We ran PET-OMat-S (machine-learned potential) on Zn6S5Te in Cm (+1% uniaxial strain along [010]) (remark: without LO-TO splitting) and found that its highest Γ-point phonon frequency is 318 cm^-1.
When monoclinic HgSnZn2Te4 in C2/m is calculated with PET-MAD-S 1.6 (machine-learned potential) (remark: without LO-TO splitting), the highest Γ-point phonon frequency is 143 cm^-1.